DFT results

[PBEsol on HSE06 geometries] a-Hf₀.₅Zr₀.₅O₂/a-SiO₂ stack, O vacancy (charge 0; 2.7 Å into the amorphous Hf0.5Zr0.5O2 from the interface; nearest its centre are Zr at 1.9 Å, O at 2.0 Å and Hf at 2.0 Å) in a stack (remark: atoms' shifts narrowly missed their lab check; one small model of the interface): initial-state O 1s BE shift due to the defect for the atom with the lower of 2 distinct values 2.9 Å from its center = -0.06 eV, defect-induced O 1s BE shift without final-state effects (one atom 2.9 Å from the defect center, higher signed value of the 2 site types there) = 0.16 eV, initial-state O 1s XPS shift produced by the defect at a single atomic site 3.0 Å from its center = 0.00 eV, defect-induced O 1s XPS binding energy shift in the initial-state approximation, averaged over the 2 atoms forming the lower-valued of 2 sets located 3.1 Å from the center of the defect = -0.08 eV, defect-induced O 1s BE shift without final-state effects (one atom 3.1 Å from the defect center, higher signed value of the 2 site types there) = 0.02 eV, initial-state O 1s XPS shift produced by the defect at a single atomic site 3.2 Å from its center = -0.16 eV
[PBEsol on HSE06 geometries] a-SiO₂/a-InGaZnO₄ stack, O vacancy with added N (charge -1; 1.3 Å into the amorphous InGaZnO4 from the interface; nearest its centre are N at 0.0 Å, Ga at 1.9 Å and In at 2.1 Å) in a stack (remark: atoms' shifts narrowly missed their lab check; one small model of the interface): initial-state O 1s XPS shift produced by the defect at a single atomic site 3.1 Å from its center = -0.16 eV, average initial-state O 1s BE shift due to the defect for 2 atoms 3.2 Å from its center = -0.24 eV, initial-state O 1s XPS shift produced by the defect at a single atomic site 3.3 Å from its center = -0.26 eV, initial-state O 1s BE shift due to the defect for the atom with the lower of 2 distinct values 3.4 Å from its center = -0.41 eV, defect-induced O 1s BE shift without final-state effects (one atom 3.4 Å from the defect center, higher signed value of the 2 site types there) = -0.29 eV, average initial-state Si 2p BE shift due to the defect for 2 atoms 3.5 Å from its center = -0.35 eV
[PBEsol on HSE06 geometries] a-ZrO₂/a-Al₂O₃ stack, O vacancy (charge 0; 0.5 Å into the amorphous Al2O3 from the interface; nearest its centre are Al at 1.6 Å, Zr at 1.8 Å and O at 2.2 Å) in a stack (remark: atoms' shifts narrowly missed their lab check; one small model of the interface): initial-state O 1s XPS shift produced by the defect at a single atomic site 3.4 Å from its center = -0.15 eV, initial-state O 1s XPS shift produced by the defect at a single atomic site 3.5 Å from its center = 0.02 eV, initial-state O 1s XPS shift produced by the defect at a single atomic site 3.6 Å from its center = 0.01 eV, initial-state Zr 3d XPS shift produced by the defect at a single atomic site 3.6 Å from its center = -0.03 eV, initial-state Al 2p XPS shift produced by the defect at a single atomic site 3.7 Å from its center = 0.14 eV